Simulation summary

| Formula | System | Method | Remark | Result |
|---|---|---|---|---|
| bare TiN(100) | reaction MoO2Cl2 → MoO2Cl* + Cl* at a full inhibitor layer of butanoic acid (bound by nPrCOOH → C4H7O2* + ½ H2; 5.6 per nm²), 1.78 nm² cell, gas at 10 Pa | transition-state theory on optB88-vdW//r²SCAN+rVV10 | not checked against measurements; from a constrained structure, not a true saddle; its electronic state is in doubt; with estimated vibrations | log10 of the reaction probability per collision (400 °C) -24.8 |
| monoclinic HfO2(001) (aminated, bridging NH2: 3.8 nm⁻², bridging OH: 3.8 nm⁻²) | tricarbonyl(trimethylenemethane)ruthenium adsorbed, 1.06 nm² cell | transition-state theory on optB88-vdW//r²SCAN+rVV10 | not checked against measurements; a lower, reacted state exists; the slab has a lower form | Arrhenius activation energy of molecular desorption (250 °C) 0.59 eV; log10 of the rate constant of molecular desorption in s⁻¹ (150 °C) 10.3; log10 of the rate constant of molecular desorption in s⁻¹ (250 °C) 11.6; log10 of the rate constant of molecular desorption in s⁻¹ (350 °C) 12.5; log10 of the rate constant of molecular desorption in s⁻¹ (450 °C) 13.1 |
| OH-terminated amorphous SiO2 (4.1 OH nm⁻²) | reaction O-H* + ZrCp(NMe2)3 → O-Zr(C5H5)(NMe2)2* + HNMe2 (ZrCp(NMe2)3 = (cyclopentadienyl)tris(dimethylamido)zirconium) at a full inhibitor layer of (dimethylamino)trimethylsilane (bound by SiMe3(NMe2) + H* → SiC3H9* + C2H7N; 2.8 per nm²), less one molecule per cell,, 1.45 nm² cell | HSE06-D3(BJ)//r²SCAN+rVV10 | not checked against measurements; one patch of a glass that a learned potential made; the slab has a lower form | reaction energy (from the separated reactants to the adsorbed products) -1.03 eV |
| W(110) + (2×1)-O(3-fold hollow) at θ = 1/2 | reaction C3H9Si* → CH3* + C2H6Si* at a full inhibitor layer of (dimethylamino)trimethylsilane (bound by SiMe3(NMe2) → SiC3H9* + C2H6N*; 1.2 per nm²), 1.70 nm² cell | transition-state theory on rev-vdW-DF2//r²SCAN+rVV10 | r2SCAN+rVV10 missed its lab check on layers' densities and losses; with estimated vibrations | Arrhenius activation energy of the forward reaction (250 °C) 1.76 eV; log10 of the rate constant of the forward reaction in s⁻¹ (250 °C) -4.0; log10 of the forward rate per site in s⁻¹, ignoring the reverse reaction (250 °C) -4.0 |